Computed values

| Formula | Space group | Case | Functional | Surface energy [J/m2] |
|---|---|---|---|---|
| orthorhombic calcium titanium oxide(012) surface | Pnma, #62 | - | r2SCAN | 1.26 |
| L12 CdPt$_3$(110) surface | - | - | r2SCAN | 1.49 |
| sigma-AlNb$_2$(210) surface | - | - | r2SCAN | 2.40 |
| Sr4SnN4 | P-1 | (101) surface | r2SCAN | 0.82 |
| zirconium nitride (Zr$_4$N) | Cmce, #64 | (041) surface | PBEsol | 1.92 |
| C$_{12}$N$_2$F$_{10}$(111) surface | C2/c, #15 | - | r²SCAN+rVV10 | 0.12 |
| ZrSeCl(001) surface | Pmmn, #59 | - | r²SCAN+rVV10 | 0.14 |
| Hf3SnN | Cmcm | (011) surface | r2SCAN | 1.78 |
| barium ruthenium oxide (Ba$_3$Ru$_2$O$_9$) | R$\bar{3}$m, #166 | (0001) surface | r2SCAN | 0.45 |
| LaHSiO$_3$(10$\bar{1}$2) surface | P$\bar{6}$2c, #190 | - | r2SCAN | 1.13 |
| MAX-phase Ti$_2$GeC(10$\bar{1}$0) surface | - | - | r2SCAN | 1.83 |
| hafnium niobium boride (Hf$_3$Nb$_2$B$_6$) | Cmmm, #65 | (131) surface | r2SCAN | 2.96 |
| SnSiTe3 | P-31m | (0001) surface | r²SCAN+rVV10 | 0.16 |
| Zr2NbSi2 | P4/mbm | (111) surface | r2SCAN | 2.28 |
| LaRhSi3 | I4mm | (112) surface | r2SCAN | 1.28 |
| lanthanum iridium oxide (La$_2$IrO$_6$) | P2$_1$/c, #14 | (100) surface | r2SCAN | 0.69 |
| indium zirconium nitride (InZr$_3$N$_2$) | P6$_3$/mmc, #194 | (10$\bar{1}$0) surface | PBEsol | 1.67 |
| cubic barium tin oxide(110) surface | - | - | r2SCAN | 1.38 |
| GdNiAl$_2$ intermetallic | Cmcm, #63 | (021) surface | r2SCAN | 1.53 |
| hafnium titanium nitride (Hf$_3$TiN$_4$) | R$\bar{3}$m, #166 | (01$\bar{1}$8) surface | r2SCAN | 1.59 |
| Ta$_3$SiC(150) surface | Cmcm, #63 | - | r2SCAN | 2.41 |
| Cs2LiLuCl6 | Fm-3m | (100) surface | r2SCAN | 0.24 |
| iron aluminum silicide (Fe$_3$Al$_2$Si$_4$) | Cmcm, #63 | (114) surface, NM calculation | r2SCAN | 2.01 |
| LiPdPt$_6$ intermetallic | Fm$\bar{3}$m, #225 | (331) surface | r2SCAN | 1.91 |
| hexagonal FeNaCs$_2$F$_6$(02$\bar{2}$1) surface | - | - | r²SCAN+U | 0.41 |
| Zr$_{13}$Zn$_2$ intermetallic | P$\bar{1}$, #2 | (113) surface | r2SCAN | 1.66 |
| Mn$_5$FeCo$_6$ intermetallic | Cmmm, #65 | (132) surface | r2SCAN | 2.45 |
| GdPd2Al3 | P6/mmm | (30-31) surface | r2SCAN | 1.58 |
| Sn$_{16}$Be$_{15}$CP$_{32}$(211) surface | P$\bar{4}$, #81 | - | r2SCAN | 0.87 |
| Zr$_5$Sb$_3$N(10$\bar{1}$1) surface | P6$_3$/mcm, #193 | - | r2SCAN | 1.16 |
| BaAu$_3$Bi$_3$ intermetallic | P6$_3$/m, #176 | (11$\bar{2}$0) surface | r2SCAN | 0.46 |
| silver zinc indium telluride (AgZnInTe$_3$) | I$\bar{4}$2d, #122 | (106) surface | r²SCAN+rVV10 | 0.43 |